DFT results

When C1 N1 Nb2 Zr2 in P3m1 is calculated with DFT (PBEsol), the bulk modulus B is 186 GPa.
When Ba1 Ge1 Ir1 O6 in P312 is calculated with MACE-MPA-0 (machine-learned potential) (remark: not the ground state), the bulk modulus B is 86 GPa.
We ran DFT (PBEsol) on Zr2NiP in Amm2 and found that its bulk modulus B is 165 GPa.
We ran PET-OMat-S (machine-learned potential) on Ge2 In1 Nb1 O8 in I-4m2 and found that its bulk modulus B is 187 GPa.
We ran MACE-MPA-0 (machine-learned potential) on F4 Fe1 Li1 in Cmmm and found that its bulk modulus B is 36 GPa.
When Lu1 Sb1 Sr1 in I4/mmm is calculated with DFT (PBEsol), the bulk modulus B is 45 GPa.
We ran HSE06 hybrid DFT on Ag3BiSe4 in P-43m and found that its bulk modulus B is 43 GPa.
We ran SevenNet-l3i5 (machine-learned potential) on F6 K1 Pt1 in R-3 and found that its bulk modulus B is 15 GPa.
When ordered SrSe<sub>0.25</sub>S<sub>0.75</sub> in Pm-3m is calculated with PET-OMat-S (machine-learned potential), the bulk modulus B is 44 GPa.
We ran PET-OMat-S (machine-learned potential) on Ba4 S3 Sr2 Te3 in Cm and found that its bulk modulus B is 34 GPa.
We ran Stillinger-Weber (force field) on ordered Hg<sub>0.4</sub>Zn<sub>0.6</sub>Se<sub>0.2</sub>Te<sub>0.8</sub> in R3m and found that its bulk modulus B is 49 GPa.
We ran PET-MAD-S 1.6 (machine-learned potential) on Au2 Mo3 Ti3 in R32 and found that its bulk modulus B is 178 GPa.
When ordered Hf<sub>0.5</sub>Zr<sub>0.5</sub>RhAs in P-4m2 is calculated with PBEsol+U, the bulk modulus B is 167 GPa.
We ran BLYP on AlNbO4 in F-43m and found that its bulk modulus B is 89 GPa.
We ran rVV10 on ordered GaTe<sub>0.25</sub>Se<sub>0.25</sub>S<sub>0.5</sub> in R3m and found that its bulk modulus B is 32 GPa.
When K1 Li1 Mg1 Se2 in I-4m2 is calculated with MACE-MPA-0+D3(BJ) (machine-learned potential), the bulk modulus B is 30 GPa.